With r2SCAN, we obtain for the ScLiGe (10-11) surface [P-62m, hexagonal] a specific surface energy of 1.33 J/m^2.
With r2SCAN, we obtain for the W2TaB (118) surface [I41/amd, tetragonal] a specific surface energy of 3.72 J/m^2.